First-principles data

BaAgAu2Zn2 in P-3m1, No. 164, 197Au Mössbauer spectrum
functional: r²SCAN
quadrupole splitting (Au): 1.91 mm/s
field gradient Vzz (Au): 18.0 ×10²¹ V/m²
field gradient's asymmetry (Au): 0.00

Ca2Ir2Si2B in C2/m, No. 12, 193Ir Mössbauer spectrum
functional: r²SCAN
quadrupole splitting (Ir): 1.11 mm/s
field gradient Vzz (Ir): 6.30 ×10²¹ V/m²
field gradient's asymmetry (Ir): 0.95

Ca3MgAu2 in Immm, No. 71, 197Au Mössbauer spectrum
functional: r²SCAN
quadrupole splitting (Au): 1.11 mm/s
field gradient Vzz (Au): 9.23 ×10²¹ V/m²
field gradient's asymmetry (Au): 0.94

Sc2IrGe2 in C2/m, No. 12, 193Ir Mössbauer spectrum
functional: r²SCAN
quadrupole splitting (Ir): 3.41 mm/s
field gradient Vzz (Ir): 21.8 ×10²¹ V/m²
field gradient's asymmetry (Ir): 0.31

Y2ZrIr2 in Immm, No. 71, 193Ir Mössbauer spectrum
functional: r²SCAN
quadrupole splitting (Ir): 2.77 mm/s
field gradient Vzz (Ir): 17.5 ×10²¹ V/m²
field gradient's asymmetry (Ir): 0.39

ZrCuAu in I4mm, No. 107, 197Au Mössbauer spectrum
functional: r²SCAN
quadrupole splitting (Au): -0.40 mm/s
field gradient Vzz (Au): -3.77 ×10²¹ V/m²
field gradient's asymmetry (Au): 0.00

Rb2CoAuO4 in Amm2, No. 38, 197Au Mössbauer spectrum
functional: r²SCAN
quadrupole splitting (Au): -2.55 mm/s
field gradient Vzz (Au): -21.6 ×10²¹ V/m²
field gradient's asymmetry (Au): 0.86

RbAuGeS3 in C2/m, No. 12, 197Au Mössbauer spectrum
functional: r2SCAN+rVV10
quadrupole splitting (Au): -6.10 mm/s
field gradient Vzz (Au): -57.5 ×10²¹ V/m²
field gradient's asymmetry (Au): 0.02